Computed values

Q: What does r²SCAN give for Ca2LaAg2 (P4/mbm)?
A: The unscreened Drude plasma energy is 2.65 eV, the smallest principal Drude plasma energy ħω_p is 2.18 eV, the first (lowest) plasmon energy is 9.30 eV, the quasi-static Q_LSPR (−ε_1/ε_2) at 633 nm is 0.47, the solar absorptance of an opaque sample is 37 % and the light transmittance τ_v of a 10 nm layer is 36 %.

Task: estimate the r²SCAN result for orthorhombic Mg1 Rh6 Y5 (Immm).
Answer: ⟨V_Bader⟩(Y) 14.2 Å3, ⟨V_Bader⟩(Mg) 6.1 Å3 and ⟨V_Bader⟩(Rh) 25.4 Å3